- a-In–Ga–Zn–O with cation ratio In:Ga:Zn = 4:1:1, 12 Zn atoms, undefected host, quenched structure no. 6: r²SCAN (remark: not checked against measurements; a learned potential made the glass) initial-state Zn 1s XPS shift (std. dev. over atoms) 0.23 eV, most negative Zn 1s core-level binding-energy shift from the average (initial-state approximation) -0.32 eV, largest upward shift of the Zn 1s core-level binding energy from its site-averaged value (initial-state model) 0.34 eV
- amorphous In-Ga-Zn oxide (In:Ga:Zn = 2:1:1), 18 Zn atoms, defect-free, quenched sample 8: r²SCAN (remark: not checked against measurements; a learned potential made the glass) initial-state Zn 1s XPS shift (std. dev. over atoms) 0.32 eV, most negative Zn 1s core-level binding-energy shift from the average (initial-state approximation) -0.62 eV, largest upward shift of the Zn 1s core-level binding energy from its site-averaged value (initial-state model) 0.56 eV